{"compound": "(0001) face of wurtzite-structure ZnO after hydroxylation, carrying 5.6 OH bridges per nm²", "system": "surface Zn atom (bonded to 3 O, and to O of the adsorbate; 1.5 Å below the adsorbate-free surface's top heavy atom) beside the adsorbed product of the step O-Sn(iPr)(NMe2)2* + H2O → O-Sn(iPr)(NMe2)(OH)* + HNMe2 (earlier: Sn(iPr)(NMe2)3 binds at O-H and loses NMe2 as HNMe2), coverage 0.92 per nm²", "method": "PBEsol ΔSCF on r2SCAN+rVV10 geometries", "remark": "its lab check passed, but had no case like this; the slab has an unscreened polarization field; the slab's own field lowers the top's lines by roughly 0.2 eV against the substrate's; its calibration, in a metal, may not carry over; the product may have lower forms", "core-level Zn 2p3/2 binding energy (from the vacuum level of the adsorbate-free surface, calibrated to one measured line) [eV]": 1023.99}